compound & case & theory & remark & result \\
\hline
the gas-phase ligand exchange RuCl2(CO)3 + AlH3 → RuHCl(CO)3 + AlH2Cl & - & PBE0-D3(BJ)//ωB97X-D3(BJ) & not checked against measurements & singlet TS enthalpy at 298 K with respect to the isolated reactants (step 2 of 2) -235.3 kJ mol⁻¹ \\
gas-phase reaction WCl5 + Si(NH2)4 → W(NHSi(NH2)3)Cl4 + HCl & second reactant: a molecular model of an amino group; surface modeled: silicon nitride & ωB97M-V//ωB97X-D3(BJ) (ωB97X-V for some structures) & not checked against measurements; another of the model's groups binds in the highest saddle, which may lie too low; a far lower saddle may exist; strong spin-orbit coupling is left out & transition-state enthalpy at 298 K (relative to the separated reactants, doublet path, step 2 of 2) -47.1 kJ/mol \\
gas-phase formation of RhH(PF3)2 and SiHCl3 from RhCl(PF3)2 and SiH2Cl2 via ligand exchange & - & ωB97M-V//ωB97X-D3(BJ) & not checked against measurements & singlet TS enthalpy at 298 K with respect to the isolated reactants (step 1 of 2) -62.9 kJ mol⁻¹ \\
gas-phase reaction Si(CH3)3(N(CH3)2) + Si(NH2)4 → Si(CH3)3(NH2) + Si(NH2)3(N(CH3)2) & second reactant: a molecular model of an amino group; surface modeled: silicon nitride & PW6B95-D3(BJ)//ωB97X-D3(BJ) & not checked against measurements & singlet TS enthalpy at 298 K with respect to the isolated reactants (step 1 of 2) 106.2 kJ mol⁻¹ \\
the gas-phase ligand exchange Rh(acac)(cod) + AlH3 → RhH(cod) + AlH2(acac) & acac: acetylacetonate, cod: 1,5-cyclooctadiene & r2SCAN-D4//ωB97X-D3(BJ) & not checked against measurements; a lower saddle may exist & singlet TS enthalpy at 298 K with respect to the isolated reactants (step 2 of 2) -127.1 kJ mol⁻¹ \\
gas-phase formation of Nb(NH$_2$NH)Cl$_4$ and HCl from NbCl$_5$ and N$_2$H$_4$ by protonolysis & - & PBE0-D3(BJ)//ωB97X-D3(BJ) & the same calculation in ωB97M-V missed its lab check on activation energies & singlet TS enthalpy at 298 K with respect to the isolated reactants (step 2 of 2) -36.4 kJ mol⁻¹ \\
ligand-exchange pathway from NbF$_5$ + AlH$_3$ to NbHF$_4$ + AlH$_2$F in the gas phase & - & PBE0-D3(BJ)//ωB97X-D3(BJ) & not checked against measurements & singlet TS enthalpy at 298 K with respect to the isolated reactants (step 2 of 2) -82.8 kJ mol⁻¹ \\
the gas-phase ligand exchange Ga(CH3)3 + TiCl4 → Ga(CH3)2Cl + Ti(CH3)Cl3 & - & PW6B95-D3(BJ)//ωB97X-D3(BJ) & not checked against measurements; a lower saddle may exist & singlet TS enthalpy at 298 K with respect to the isolated reactants (step 1 of 2) -7.5 kJ mol⁻¹ \\
formation of RuO(C$_6$H$_6$) and N$_2$ from Ru(C$_6$H$_6$) and N$_2$O by gas-phase O-atom transfer & - & r2SCAN-D4//ωB97X-D3(BJ) (ωB97X-V for some structures) & the same calculation in ωB97M-V missed its lab check on activation energies; DFT didn't confirm the whole path & H(TS) − H(separated reactants) at 298 K for triplet step 2 of 2 -97.2 kJ mol⁻¹ \\
ligand-exchange pathway from HfF$_4$ + Al(C$_2$H$_5$)$_3$ to Hf(C$_2$H$_5$)F$_3$ + Al(C$_2$H$_5$)$_2$F in the gas phase & - & r2SCAN-D4//ωB97X-D3(BJ) & not checked against measurements; one step's saddle wasn't found in DFT & singlet TS enthalpy at 298 K with respect to the isolated reactants (step 2 of 2) -49.1 kJ mol⁻¹ \\
the gas-phase oxygen transfer WOF4 + CO → WF4 + CO2 & - & PBE0-D3(BJ)//ωB97X-D3(BJ) & the same calculation in ωB97M-V missed its lab check on activation energies; part of the path wasn't followed, so the barrier may be higher; a far lower saddle may exist & singlet TS enthalpy at 298 K with respect to the isolated reactants 138.7 kJ mol⁻¹ \\
ligand-exchange pathway from Rh(CH$_2$CHCH$_2$)(CO)$_2$ + Si$_2$H$_6$ to RhH(CO)$_2$ + CH$_2$CHCH$_2$SiH$_2$SiH$_3$ in the gas phase & - & PW6B95-D3(BJ)//ωB97X-D3(BJ) & not checked against measurements; a lower saddle may exist & singlet TS enthalpy at 298 K with respect to the isolated reactants (step 2 of 2) 49.9 kJ mol⁻¹ \\